{"compound": "LuCoF5", "space_group": "C2/c", "method": "HSE06 hybrid DFT", "mean distance d_avg of the 7 nearest atoms from the Lu site [Å]": 2.219}